- tetragonal Hf4Al (I4/m, no. 87): optB88-vdW average DOS within approximately ±0.2 eV of the Fermi level 1.210 states/eV per atom